vdW-DF2 predicts that a (001)-oriented surface of strontium metavanadate (No. 15) (slab thickness = 11.2 Å) has an electron affinity of 4.31 eV.
SOGGA gives a (10-10)-oriented surface of SnSiGe2 (No. 164) (3.6-Å-thick slab passivated with hydrogen) an electron affinity of 3.51 eV.
PBEsol predicts that a (100)-oriented surface of CdHg4Te5 (No. 119) (slab thickness = 4.6 Å) has an electron affinity of 3.75 eV.
PBEsol gives the (010) surface of Hg2ZnTe3 (Cc) (6.8 Å film) an electron affinity of 3.94 eV.
r2SCAN predicts that a (100)-oriented surface of Ag2ClBr (No. 42) (slab thickness = 16.8 Å) has an electron affinity of 4.55 eV.
vdW-DF-C09 predicts that the Cl(S) defect (next to 1 Cr and 2 In) in a sheet of InCrS3 (1 in every 12 substituted) (remark: doubtful) has an electron affinity of 4.82 eV.
HISS gives a sheet of GaSe2 (P-1) (4 layers) an electron affinity of 3.83 eV.
HISS+SOC gives the (100) surface of BiF3 (Cmcm) (9.5 Å film) an electron affinity of 2.66 eV.